DFT results

At the MACE-MPA-0 (machine-learned potential) level, a neutral aluminum monovacancy (V_{Al}) in orthorhombic AgAl in Pmmn (biaxially strained by -1.2% in the (010) plane, supercell of 32 atoms, silver-rich) shows a formation energy of 0.43 eV.